With DFT-PBEsol, we obtain for a (101) slab of Ti₂RuNi₂Al₅ [P4/mmm] (11.4 Å thick) a D(E) averaged from about 0.2 eV below to about 0.2 eV above E_F of 0.692 states/eV per atom.
With DFT (LDA), we obtain for a 2D slab of SnSiTe₃ [P3̄1m] (1L) a computed E_g of 0.00 eV.
With MACE-MPA-0 (machine-learned potential), we obtain for SrCuGaSi₂ [I4̄m2] a ΔH_f of -0.32 eV/atom.
With DFT-PBEsol, we obtain for a (112̄0) slab of HoTlS₂ [R3̄m] (4.0 Å thick) (remark: not the ground state) a magnetic moment of 1.00 μ_B/atom.
Calculations on a neutral S vacancy in Sc2InS4 [I41/amd] (28-atom cell) with DFT-r2SCAN yield a D(E) averaged from about 0.4 eV below to about 0.4 eV above E_F of 0.296 states/eV per atom.
With HISS, we obtain for a (112̄0) slab of Hf₂ZrNbN₄ [P6̄m2] (4.6 Å thick) a computed E_g of 0.00 eV.
With r2SCAN+D3(BJ), we obtain for a 2D slab of Pt₃PdS₈ [R3̄m] (1L) an IP of 6.60 eV.
With r2SCAN0, we obtain for Cd4Hg2Se5Te [P3m1] a computed maximum bandgap in the neighbourhood of the Fermi energy of 1.243 eV and a computed electronic gap between occupied and empty levels of 1.243 eV.
Calculations on a (112̄0) slab of KBiTe₂ [R3̄m] (4.5 Å thick) with HSE12 yield an electron affinity (EA) of 2.54 eV.
Calculations on ordered Hf₀.₅Ti₀.₅Si₂ [F222] with PET-OMAD-S (machine-learned potential) yield a bulk modulus B of 134 GPa.
Calculations on wolframite-type GaTaO₄ with N12 (remark: doubtful: it includes the strain energy of another functional's geometry) yield a ΔH_f of -2.44 eV/atom.
With DFT-r2SCAN, we obtain for a substitutional antimony impurity at the phosphorus site (Sb_{P}) in CuPN₂ [I4̄2d] (1/10 substitution) a computed maximum bandgap in the neighbourhood of the Fermi energy of 1.353 eV and a computed electronic gap between occupied and empty levels of 1.353 eV.